PBE run on La9Pd2Pt4 [P1] finished: density of states N(E) averaged over approximately E_F ± 0.4 eV = 0.967 states/eV per atom
PBEsol run on InSb (indium antimonide), (110)-oriented surface, 13.9 Å slab finished: computed band gap = 0.46 eV [measured: bulk InSb (sphalerite, F-43m): band gap 0.18 eV (at Γ)]
MS2 run on SnPtS4 [C2/m], 2D sheet, 2-layer slab finished: E_vac − E_CBM = 4.92 eV
GFN1-xTB (tight binding) run on Sn2PbSiGe4 [Pm] finished: G_H = 21.76 GPa, isotropic Young's modulus in the Voigt–Reuss–Hill (VRH) scheme = 58.32 GPa, highest Γ-point phonon frequency of the simulation cell = 342.3 cm^-1, polycrystalline Poisson's ratio ν (Hill average) = 0.340, longitudinal sound velocity v_l (polycrystalline) = 3.965 km s⁻¹, speed of sound (shear waves, polycrystal) = 1.952 km s⁻¹